1. orthorhombic ordered AlP0.25As0.75 (space group Amm2, orthorhombic): GFN1-xTB (tight binding) shear modulus (VRH average) 30.39 GPa, Hill-averaged Young's modulus 79.41 GPa, Hill-averaged Poisson ratio 0.307, empirically estimated Vickers hardness 4.589 GPa, longitudinal sound speed in the polycrystalline material 5.576 km/s, aggregate shear-wave velocity VS 2.945 km/s
2. monoclinic ordered Sc3P2Se0.5S0.5 (space group C2, monoclinic): PET-MAD-S 1.6 (machine-learned potential) shear modulus (VRH average) 62.40 GPa, Hill-averaged Young's modulus 151.8 GPa, Hill-averaged Poisson ratio 0.217, longitudinal sound speed in the polycrystalline material 6.824 km/s, aggregate shear-wave velocity VS 4.104 km/s, ΘD (elastic) 507.8 K
3. tetragonal ZrSi5N8 (space group I-4, tetragonal): GFN1-xTB (tight binding) (remark: doubtful: the cell is unstable against strain in DFT) shear modulus (VRH average) 59.34 GPa, Hill-averaged Young's modulus 161.6 GPa, C11 249.4 GPa, C12 183.9 GPa, C13 160.9 GPa, C33 241.9 GPa
4. trigonal ordered Hg0.25Mg0.75S0.875Se0.125 (space group P3m1, trigonal): MACE-MPA-0 (machine-learned potential) shear modulus (VRH average) 16.46 GPa, Hill-averaged Young's modulus 44.61 GPa, C11 75.25 GPa, C12 45.23 GPa, C13 36.04 GPa, C33 77.98 GPa
5. tetragonal Ca2HfO4 (space group I4/mmm, tetragonal), at 15 GPa: r2SCAN meta-GGA shear modulus (VRH average) 93.11 GPa, Hill-averaged Young's modulus 242.5 GPa, C11 433.4 GPa, C12 76.06 GPa, C13 114.8 GPa
6. tetragonal Co6SiSb (space group P4/mmm, tetragonal): MACE-MPA-0 (machine-learned potential) shear modulus (VRH average) 65.32 GPa, Hill-averaged Young's modulus 174.8 GPa, C11 247.1 GPa, C12 117.5 GPa, C13 168.6 GPa, C33 226.4 GPa
7. rhombohedral manganese hexafluorozirconate (MnZrF6) (space group R-3, rhombohedral): r2SCAN meta-GGA shear modulus (VRH average) 18.10 GPa, Hill-averaged Young's modulus 35.60 GPa, C11 31.68 GPa, C12 -15.07 GPa, C13 13.26 GPa, C33 52.28 GPa
8. monoclinic HfNb4N5 (space group C2/m, monoclinic): PET-OMat-S (machine-learned potential) shear modulus (VRH average) 117.2 GPa, Hill-averaged Young's modulus 307.0 GPa, Hill-averaged Poisson ratio 0.310, longitudinal sound speed in the polycrystalline material 6.815 km/s, aggregate shear-wave velocity VS 3.577 km/s, ΘD (elastic) 531.7 K
9. monoclinic Co2Cu3Fe3 (space group Pm, monoclinic): EAM (force field) shear modulus (VRH average) 44.93 GPa, Hill-averaged Young's modulus 121.3 GPa, Hill-averaged Poisson ratio 0.350, longitudinal sound speed in the polycrystalline material 4.795 km/s, aggregate shear-wave velocity VS 2.305 km/s, ΘD (elastic) 340.0 K
10. rhombohedral Ni2CuIn4 (space group R-3m, rhombohedral), in the unit cell of Ni2CuSn4: MACE-MPA-0 (machine-learned potential) shear modulus (VRH average) 24.02 GPa, Hill-averaged Young's modulus 64.83 GPa, C11 97.33 GPa, C12 61.77 GPa, C13 55.51 GPa, C33 106.3 GPa
11. tetragonal Ba2ZrSnO6 (space group P4/mmm, tetragonal): MACE-MPA-0 (machine-learned potential) shear modulus (VRH average) 82.25 GPa, Hill-averaged Young's modulus 206.5 GPa, C11 259.4 GPa, C12 78.09 GPa, C13 80.84 GPa, C33 267.4 GPa
12. trigonal SrSiVSbO8 (space group P3, trigonal): PET-OMat-S (machine-learned potential) shear modulus (VRH average) 26.57 GPa, Hill-averaged Young's modulus 66.50 GPa, C11 77.75 GPa, C12 20.75 GPa, C13 34.17 GPa, C33 67.30 GPa
13. trigonal TlNiInF6 (space group P312, trigonal): DFT (PBEsol) shear modulus (VRH average) 12.95 GPa, Hill-averaged Young's modulus 34.78 GPa, C11 73.71 GPa, C12 42.68 GPa, C13 25.73 GPa, C33 34.61 GPa
14. tetragonal YTiPt6 (space group P4/mmm, tetragonal): MACE-MPA-0 (machine-learned potential) shear modulus (VRH average) 87.72 GPa, Hill-averaged Young's modulus 231.8 GPa, C11 305.3 GPa, C12 171.1 GPa, C13 169.7 GPa, C33 314.0 GPa
15. orthorhombic ReFe2Si3 (space group Cmmm, orthorhombic): r2SCAN meta-GGA (remark: doubtful) shear modulus (VRH average) 100.8 GPa, Hill-averaged Young's modulus 251.1 GPa, orbital part of the moment on the most strongly magnetic element 0.037 μB, Hill-averaged Poisson ratio 0.245, longitudinal sound speed in the polycrystalline material 6.391 km/s, aggregate shear-wave velocity VS 3.713 km/s
16. tetragonal Ag2LiSbSe4 (space group I-42m, tetragonal): r2SCAN meta-GGA shear modulus (VRH average) 10.18 GPa, Hill-averaged Young's modulus 27.95 GPa, C11 41.79 GPa, C12 30.25 GPa, C13 34.46 GPa